{"formula": "triclinic C10H18BF3NO3PS", "sg": "P-1", "xc": "r²SCAN+rVV10", "electron mass (at 13° from the normal to the bc plane) [m_e]": 9.9, "electron mass (at 4° from [011]) [m_e]": 19}
{"formula": "tetragonal cesium copper fluoride CsCuF4", "sg": "I4/mcm", "xc": "r2SCAN meta-GGA", "electron mass (in the ab plane) [m_e]": 19, "electron mass (along c) [m_e]": 6.3}
{"formula": "triclinic magnesium iron fluoride MgFeF4", "sg": "P-1", "xc": "r²SCAN+U", "electron mass (at 18° from c) [m_e]": 25, "electron mass (at 11° from b) [m_e]": 27, "electron mass (at 11° from the normal to the bc plane) [m_e]": 34}
{"formula": "monoclinic Ba2AsN2", "sg": "C2/m", "xc": "r²SCAN+rVV10", "electron mass (at 16° from [101]) [m_e]": 0.35, "electron mass (along b) [m_e]": 0.57, "electron mass (at 11° from [10−1]) [m_e]": 3.4}
{"formula": "C21H14N2O", "sg": "P21", "xc": "r²SCAN+rVV10", "electron mass (at 6° from the normal to the bc plane) [m_e]": 6.4, "electron mass (at 6° from c) [m_e]": 23, "electron mass (along b) [m_e]": 30}
{"formula": "β-GeBr4", "xc": "r²SCAN+rVV10", "electron mass (at 4° from [101]) [m_e]": 2.4, "electron mass (along b) [m_e]": 3.6, "electron mass (at 3° from [10−1]) [m_e]": 5.2}
{"formula": "rhombohedral lithium neptunium selenide Li8NpSe6", "sg": "R-3", "xc": "r2SCAN meta-GGA", "electron mass (in the ab plane) [m_e]": 14, "electron mass (along c) [m_e]": 6.0}
{"formula": "Rb2SbO(OH)5", "sg": "P-1", "xc": "r2SCAN meta-GGA", "electron mass (at 13° from the normal to the ab plane) [m_e]": 0.45, "electron mass (at 20° from b) [m_e]": 0.50, "electron mass (at 13° from a) [m_e]": 0.51}